Simulation summary

[HISS] S-on-O substitution near the interface between an amorphous Al2O3 overlayer and a MoS2 monolayer, a-Al2O3 side, 3.6 Å from interface 1, site with 3 Al nearest neighbors (remark: one site in one model; a metastable level in HSE06; includes a wider rearrangement of the stack; not converged with the cell's size; the same calculation in HSE06 missed its lab check): transition level above valence band of monolayer MoS2 (+2/+1) = 1.28 eV
[r²SCAN] MoSi2 [I4/mmm], freestanding 1.13 nm thick membrane with (110) surface orientation, made, 5-atomic-layer slab, ordered Cl adsorption on the top side at a coverage of 5.6 × 10¹⁴ atoms/cm², conduction along [1-1-1] at 300 K (remark: not checked against measurements): ballistic conductance per width (Fermi level shifted by -0.2 eV) = 5.68 G₀/nm, ballistic conductance per width (Fermi level shifted by -0.1 eV) = 4.92 G₀/nm, ballistic conductance per width (Fermi level shifted by +0.1 eV) = 5.42 G₀/nm, ballistic conductance per width (Fermi level shifted by +0.2 eV) = 4.96 G₀/nm
[ωB97M-V with measured sublimation enthalpies] reaction Co(CO)3(NO)(g) + O3(g) → Co(s) + 3 CO2(g) + NO(g) (remark: this method missed its lab check): reaction enthalpy at 298 K = -10.07 eV
[r²SCAN] a-InGaZnO4, O atom (bonded to 2 In and 1 Ga; 3.67 Å from the defect) at interstitial H (charge -1; as a hydroxyl; nearest metals Ga at 2.6 Å, Ga at 2.7 Å, In at 2.9 Å, Ga at 3.0 Å and Ga at 3.4 Å) (remark: not checked against measurements; a learned potential made the glass; metals trap two of the electrons, and in HSE06 such forms are almost never as stable as charge +1; includes a lasting rearrangement of the glass; without the cell's charged background, about 0.2 eV higher per unit of positive charge; with the core hole its sign may differ): initial-state O 1s binding-energy shift (relative to its element's mean in the defect-free film) = -0.36 eV, initial-state O 1s binding-energy shift (relative to the same atom without the defect) = 0.03 eV
[HSE06 on r²SCAN geometries] In-Zn-O in the amorphous phase (In:Zn at. ratio 1:5), Zn atom (bonded to 4 O; 3.99 Å from the defect) at interstitial H (charge -1; as a hydroxyl; nearest metals Zn at 2.4 Å, Zn at 2.5 Å, Zn at 2.7 Å, Zn at 2.8 Å and In at 2.8 Å) (remark: such values missed their lab check; a learned potential made the glass; it may ionize in a larger cell; metals trap two of the electrons, and in HSE06 such forms are almost never as stable as charge +1; includes a lasting rearrangement of the glass): quadrupole coupling C_Q of ⁶⁷Zn = 25.1 MHz
[rev-vdW-DF2] SiFCH3_ads on platinum (111) (remark: this method missed its lab check): formation energy (against CH4(g), SiH4(g), HF(g) and H2(g)) = -3.11 eV
[LAK on r²SCAN geometries] amorphous multicomponent oxide with In, Ga and Zn cations in a mole ratio of 3:2:1, In atom (bonded to 6 O at 2.08 to 2.65 Å), melt-quench model no. 6, without defects (remark: such values missed their lab check, which had only other elements; a learned potential made the glass; the sign means little, as η is near 1): quadrupole coupling C_Q of ¹¹⁵In = 138 MHz
[harmonic transition-state theory on RPBE//rev-vdW-DF2] reaction Ni(iPr-amd)2* → Ni(iPr-amd)* + iPr-amd* on Ni/Si-terminated NiSi(111) precovered with 3.9 I per nm², 1.54 nm² cell, iPr-amd: N,N'-diisopropylacetamidinate (remark: the surface itself rearranges; the layer rearranges into a higher form than its reference, and a lower one may exist; close to its periodic image, so may depend on the cell's size; the path may rise further; a lower path may have been missed; getting through the layer probably has a higher barrier; only an estimate, as no saddle converged; may be too fast, as any rise to the separated fragments isn't counted; the reactant is unbound in this method, so this means little): log10 of the forward rate constant in s⁻¹ (200 °C) = -29.0, log10 of the forward rate constant in s⁻¹ (300 °C) = -22.7, log10 of the forward rate constant in s⁻¹ (400 °C) = -18.3
[r²SCAN-D4//ωB97X-D3(BJ)] gas-phase dissociative ionization e⁻ + BMe2(NiPr2) → BMe2 + NiPr2⁺ (rearranged) + 2 e⁻ (remark: not checked against measurements): thermochemical threshold energy at 0 K = 9.42 eV
[RPBE on r²SCAN+rVV10 geometries] short-circuited Mo(110)/HfO2(001)/Mo(110) capacitor with a polar Pca2_1 film, 8 cation planes thick, bcc Mo strained to fit the film, abrupt single-domain model, polarization counted from cubic fluorite, with 1/2 O removed for each outermost cation at its top interface, at the top electrode (remark: the same calculation in r2SCAN+rVV10 missed its lab check; includes any change in the interface's bonding): change in the electron barrier on polarization switching (pointing away from the electrode minus toward it) = 0.65 eV
[harmonic transition-state theory on RPBE//rev-vdW-DF2] decomposition of adsorbed SiHI3 to adsorbed SiHI2 and adsorbed I on silicon-terminated HfSi(210) (indexed with b < c < a) (remark: it probably has a faster way to split; further bonds break past the saddle): log10 of the reaction probability per collision from the gas (300 °C) = 0.0
[r²SCAN+rVV10] fluorinated anatase TiO2(101), with 5.2 terminal F and 5.2 bridging F per nm², after adsorbing 3.4 HF per nm², simulation cell with a 1.16 nm² cross-section parallel to the surface (remark: a rebuilt layer, which a real surface needn't reach): shift of the vacuum level from the unmodified surface (against the potential deep in the slab) = -0.17 eV
[r²SCAN with semicore states] amorphous multicomponent oxide with In, Ga and Zn cations in a mole ratio of 2:1:3, O atom (bonded to 3 In and 1 Zn at 1.98 to 2.27 Å), melt-quench model no. 5, without defects (remark: such values missed their lab check; a learned potential made the glass): quadrupole coupling C_Q of ¹⁷O = -2.57 MHz
[HSE06 at r²SCAN's lattice] theta-Al2O3, Hf atom occupying an Al lattice site adjacent to a H interstitial, q = -2, point group Cs: mean distance from H to 2 Al neighbours (for the defect's H, 100-site cell, one k-point) = 1.756 Å
[r²SCAN+rVV10] α-cristobalite SiO2(101) with 4.9 single silanols per nm², band of the symmetric Ge-O stretch of OH bonded to Ge (one mode per cell) at the reacting site before the step Ge-O-H* + Hf(NMe2)4 → Ge-O-Hf(NMe2)3* + HNMe2 (earlier: GeCl4 binds at O-H and loses Cl as HCl, then H2O replaces the grafted group's Cl with OH, releasing HCl (three times)), 1.6 nm² cell: mean length of the stretching bonds = 1.766 Å, Cartesian force constant between the bond's two atoms (along the bond) = 21.7 eV/Å²
[GGA-PBEsol] perovskite superlattice with BaTiO3 and BaSnO3 layered parallel to the (110) plane, 2 and 2 cation planes in turn, stress-free, space group Pma2, pseudocubic axes a ≤ b (remark: the same calculation in PBEsol on the r2SCAN+rVV10 structure missed its lab check): optical permittivity along a = 5.37, optical permittivity along b = 5.37, optical permittivity along c = 5.05
[RPBE on r²SCAN+rVV10 geometries] short-circuited Cu(111)/ZrO2(001)/Cu(111) capacitor with a polar Pca2_1 film, single-domain slab with 8 cation planes, fcc copper strained to fit it, atomically abrupt interfaces, polarization measured from the cubic fluorite structure (remark: not checked against measurements): out-of-plane electric field in the film (negative if it opposes the polarization) = 3.9 MV/cm
[HSE06 on r²SCAN+rVV10 geometries] 2H-MoTe2:Se (P63/mmc, 6.25% Te-site substitution, [Se] = 1.6×10²¹ cm⁻³), layered bulk, periodic dopants (q = 0), undoped r2SCAN+rVV10 cell, w/o SOC (remark: not checked against measurements): shift of the valence band edge on doping (aligned at the host's cores) = 0.018 eV, spectral weight kept by the valence band edge = 98 %, share of the valence band edge on Se = 2.3 %, shift of the conduction band edge on doping (aligned at the host's cores) = 0.013 eV, spectral weight kept by the conduction band edge = 87 %, share of the conduction band edge on Se = 1.0 %
[HSE06] interstitial chlorine in amorphous indium gallium zinc oxide (In:Ga:Zn = 10:1:1) (remark: a learned potential made the glass; not checked against measurements; a lower hop is often missed; one hop doesn't show how mobile it is): standard deviation over sites of the lowest single-hop barrier (charge -1, Cl moves to another place) = 0.65 eV
[transition-state theory on PBEsol with r²SCAN+rVV10's prefactor] isolated Rh adatom at the B-type step (triangular microfacet) on Ag(111) (remark: the same calculation in r2SCAN+rVV10 missed its lab check on barriers; the adatom is metastable, as it's lower once it enters or rearranges the surface; the prefactor is assumed, and may be tenfold off; only a scale, as the barrier is under 3 kT): rate per path of descending the step by exchange (25 °C) = 1.5e+12 s⁻¹, rate per path of descending the step by exchange (100 °C) = 1.6e+12 s⁻¹, rate per path of descending the step by exchange (250 °C) = 1.7e+12 s⁻¹, rate per path of descending the step by exchange (400 °C) = 1.8e+12 s⁻¹
[r²SCAN with semicore states] amorphous In-Ga oxide (In:Ga = 1:2), O atom (bonded to 1 In and 2 Ga at 1.84 to 2.16 Å) (the higher in coupling of 2 such), defect-free, quenched sample 5 (remark: such values missed their lab check; a learned potential made the glass): quadrupole coupling C_Q of ¹⁷O = 6.07 MHz
[r²SCAN-D4/SMD//B3LYP-D4 with 12 explicit outer waters] complex formation in water (C9H6NO⁻ + [Ce(H2O)8]³⁺ ⇌ [Ce(C9H6NO)(H2O)6]²⁺ + 2 H2O), ligand, in any protonation state: 8-hydroxyquinolinate (remark: the same calculation in ωB97M-V/SMD missed its lab check; the method's mean absolute error on like measurements is 2.9 log units; Ce's f orbital was held fixed, which can move it by several kJ/mol): log10 of the binding constant at 25 °C = 7.6
[GGA-PBEsol] nitrogen diffusion along the (11-23)[1-100] symmetric tilt grain boundary in hexagonal close-packed ruthenium (remark: the same calculation in r2SCAN missed its lab check): energy of the substitutional N above the most stable state of N there = 1.00 eV, energy of the interstitial N above the most stable state of N there = 0.00 eV
[r²SCAN with semicore states] Ga-Zn-O in the amorphous phase (Ga:Zn at. ratio 2:1), O atom (bonded to 3 Ga and 1 Zn at 1.89 to 2.41 Å), melt-quench model no. 7, without defects (remark: such values missed their lab check; a learned potential made the glass): quadrupole coupling C_Q of ¹⁷O = 3.45 MHz